Simulation summary

A substitutional selenium impurity at the sulfur site in Y$_4$SnN$_2$S (P$\bar{6}$m2) (1 in 4) was studied in HISS, where its near-Fermi-level density of states (DOS, window half-width ≈ 0.4 eV) equals 0.279 states/eV per atom.